First-principles data

formula & space group & system & theory & remark & result \\
\hline
non-crystalline InGaZnO4 & - & Ga atom (with a share of the trapped electrons; neighbours O at 1.91 and 1.98 Å; nearest metal Zn at 2.57 Å; 2.39 Å from the defect) at an O vacancy holding one H (charge -1; as H on metal; the missing O was bonded to 3 In and 1 Ga; nearest metals In at 2.1 Å, In at 2.3 Å, Ga at 2.4 Å, In at 2.6 Å and Ga at 3.7 Å) & r2SCAN ΔSCF & not checked against measurements; a learned potential made the glass; metals trap two of the electrons, and in HSE06 such forms are almost never as stable as charge +1; without the cell's charged background, about 0.2 eV higher per unit of positive charge & Ga 2p core-level binding energy shift relative to the Ga average in the defect-free film -0.05 eV \\
non-crystalline In–Ga–Zn oxide with [In]:[Ga]:[Zn] = 1:3:2 & - & Ga atom (neighbours O at 1.81, 1.82 and 1.84 Å; H at 1.72 Å; nearest metal Zn at 2.94 Å; 1.72 Å from the defect) at an O vacancy holding one H (charge +1; as H on metal; the missing O was bonded to 1 In and 2 Ga; nearest metals Ga at 1.9 Å, Ga at 1.9 Å, In at 2.7 Å, Zn at 3.4 Å and In at 3.5 Å) & LAK ΔSCF on r2SCAN geometries & not checked against measurements; a learned potential made the glass; without the cell's charged background, about 0.2 eV higher per unit of positive charge & Ga 2p core-level binding energy shift relative to the Ga average in the defect-free film 0.49 eV \\
wurtzite GaN & P6_3mc & (P_N–B_Ga) defect complex, charge 0, atom: Ga with 3 N at 1.93 to 1.94 Å and 1 P at 2.23 Å, 2.2 Å from the defect & HSE06 ΔSCF on r2SCAN geometries & such values missed their lab check, which had only other elements & E_B(Ga 2p) − E_B(Ga 2p, perfect crystal) -0.19 eV \\
non-crystalline In–Ga–Zn oxide with [In]:[Ga]:[Zn] = 5:1:6 & - & Ga atom (with a share of the trapped electrons; neighbours O at 1.82, 1.91, 2.02 and 2.03 Å; nearest metal In at 2.85 Å; 1.67 Å from the defect) at an O vacancy (charge 0; the missing O was bonded to 1 In, 1 Ga and 2 Zn; nearest metals Ga at 1.7 Å, In at 1.8 Å, Zn at 1.9 Å, Zn at 2.8 Å and Zn at 2.9 Å) & r2SCAN ΔSCF & not checked against measurements; a learned potential made the glass & Ga 2p core-level binding energy shift relative to the Ga average in the defect-free film -0.38 eV \\
β-Ga2O3 & C2/m & vacancy of O next to a vacancy of O, charge 0, on the O site with 3 Ga at 1.84 to 1.94 Å, atom: Ga with 3 O at 1.89 to 1.93 Å and 1 Ga at 2.49 Å, 1.6 Å from the defect & PBEsol ΔSCF on r2SCAN geometries & such values missed their lab check, which had only other elements & Ga 2p core-level shift relative to the same site in the perfect crystal -0.30 eV; Ga 2p binding energy minus its site-averaged value in the defect-free lattice -0.24 eV \\
amorphous In-Ga-Zn oxide (In:Ga:Zn = 2:1:1) & - & metal atom (of those within 4 Å) whose 1s level changes most at an O vacancy (charge +2) & r2SCAN ΔSCF & not checked against measurements; a learned potential made the glass; without the cell's charged background, about 0.2 eV higher per unit of positive charge; some sites include a lasting rearrangement of the glass & ΔE_B(Ga 2p) relative to the Ga average in the defect-free film (mean of 4 sites where the atom is Ga) 0.42 eV; lowest Ga 2p binding energy shift among 4 Ga sites with respect to the Ga average in the defect-free film -0.14 eV; highest Ga 2p core-level shift among 4 Ga sites, relative to the mean Ga 2p binding energy of the defect-free film 0.94 eV; ΔE_B(In 3d) relative to the In average in the defect-free film (mean of 13 sites where the atom is In) 0.43 eV; lowest In 3d binding energy shift among 13 In sites with respect to the In average in the defect-free film -0.77 eV; highest In 3d core-level shift among 13 In sites, relative to the mean In 3d binding energy of the defect-free film 0.81 eV \\
non-crystalline In–Ga–Zn oxide with [In]:[Ga]:[Zn] = 1:3:6 & - & Ga atom (neighbours O at 1.83, 1.85 and 1.88 Å; H at 1.66 Å; nearest metal Zn at 3.06 Å; 1.66 Å from the defect) at an O vacancy holding one H (charge +1; as H on metal; the missing O was bonded to 1 In, 2 Ga and 1 Zn; nearest metals Ga at 1.8 Å, Zn at 1.9 Å, In at 2.6 Å, Ga at 2.9 Å and Ga at 3.3 Å) & r2SCAN ΔSCF & not checked against measurements; a learned potential made the glass; includes a lasting rearrangement of the glass; without the cell's charged background, about 0.2 eV higher per unit of positive charge & Ga 2p core-level binding energy shift relative to the Ga average in the defect-free film 0.39 eV \\
a-GaZnO (Ga:Zn = 1:2) & - & Ga atom (with a share of the trapped electrons; neighbours O at 1.85, 1.91 and 1.99 Å; nearest metal Ga at 2.42 Å; 1.72 Å from the defect) at an O vacancy (charge 0; the missing O was bonded to 2 Ga and 2 Zn; nearest metals Ga at 1.6 Å, Ga at 1.7 Å, Zn at 2.6 Å, Zn at 2.8 Å and Zn at 3.3 Å) & LAK ΔSCF on r2SCAN geometries & not checked against measurements; a learned potential made the glass; includes a lasting rearrangement of the glass & Ga 2p core-level binding energy shift relative to the Ga average in the defect-free film -0.23 eV \\
a-GaZnO (Ga:Zn = 5:1) & - & Ga atom (neighbours O at 1.82, 1.85 and 1.86 Å; H at 1.60 Å; nearest metal Zn at 3.10 Å; 1.6 Å from the defect) at an O vacancy holding one H (charge +1; as H on metal; the missing O was bonded to 2 Ga and 2 Zn; nearest metals Ga at 1.9 Å, Zn at 2.0 Å, Zn at 2.3 Å, Ga at 2.4 Å and Ga at 3.2 Å) & HSE06 ΔSCF on r2SCAN geometries & not checked against measurements; a learned potential made the glass; without the cell's charged background, about 0.2 eV higher per unit of positive charge & Ga 2p core-level binding energy shift relative to the Ga average in the defect-free film 0.28 eV \\
non-crystalline In–Ga–Zn oxide with [In]:[Ga]:[Zn] = 1:1:2 & - & Ga atom (neighbours O at 1.80, 1.84 and 1.86 Å; H at 1.60 Å; nearest metal In at 2.83 Å; 1.6 Å from the defect) at an O vacancy holding one H (charge +1; as H on metal; the missing O was bonded to 2 Ga and 1 Zn; nearest metals Ga at 1.7 Å, Ga at 1.9 Å, Zn at 2.0 Å, In at 3.2 Å and Zn at 3.4 Å) & r2SCAN ΔSCF & not checked against measurements; a learned potential made the glass; without the cell's charged background, about 0.2 eV higher per unit of positive charge & Ga 2p core-level binding energy shift relative to the Ga average in the defect-free film 0.18 eV \\
ordered Hf0.5Zr0.5O2 & Pc & (Ga_Hf–F_O) defect complex, polar orthorhombic phase, Hf and Zr in alternate (001) planes, charge 0, on the O site with 2 Hf at 2.04 to 2.13 Å and 1 Zr at 2.17 Å, atom: Ga with 6 O at 1.91 to 2.44 Å and 1 F at 2.42 Å, part of the defect & PBEsol ΔSCF on r2SCAN geometries & such values missed their lab check, which had only other elements & ΔE_B(Ga 2p) relative to Ga_Hf (q = -1) 0.30 eV \\
a-GaZnO (Ga:Zn = 2:1) & - & Ga atom (with a share of the trapped electrons; neighbours O at 1.86, 1.91, 2.05 and 2.08 Å; nearest metal Zn at 2.35 Å; 1.82 Å from the defect) at an O vacancy (charge 0; the missing O was bonded to 1 Ga and 2 Zn; nearest metals Zn at 1.3 Å, Ga at 1.8 Å, Zn at 2.8 Å, Ga at 3.0 Å and Zn at 3.1 Å) & HSE06 ΔSCF on r2SCAN geometries & not checked against measurements; a learned potential made the glass; includes a lasting rearrangement of the glass & Ga 2p core-level binding energy shift relative to the Ga average in the defect-free film -1.46 eV \\
amorphous Al2O3 film on amorphous In3GaZn2O8 & - & Ga atom (bonded to 5 O at 1.85 to 2.01 Å; 1.9 Å from the defect's centre; 0.8 Å into the amorphous In3GaZn2O8 from the interface) at an O vacancy (charge +2; 0.1 Å into the amorphous In3GaZn2O8 from the interface) in a stack & r2SCAN ΔSCF on HSE06 geometries & atoms' shifts narrowly missed their lab check; one small model of the interface; includes a wider rearrangement of the stack; atoms move off their sites & Ga 2p core-level shift relative to the same atom in the defect-free structure 0.49 eV \\
amorphous In-Ga-Zn oxide (In:Ga:Zn = 4:2:3) & - & Ga atom (with a share of the trapped electrons; neighbours O at 1.91, 1.95, 1.95 and 2.03 Å; nearest metal Ga at 2.77 Å; 1.9 Å from the defect) at an O vacancy (charge 0; the missing O was bonded to 2 In and 2 Ga; nearest metals Ga at 1.5 Å, Ga at 1.9 Å, In at 2.4 Å, In at 2.5 Å and Zn at 3.5 Å) & LAK ΔSCF on r2SCAN geometries & not checked against measurements; a learned potential made the glass; it may ionize in a larger cell & Ga 2p core-level binding energy shift relative to the Ga average in the defect-free film -0.36 eV \\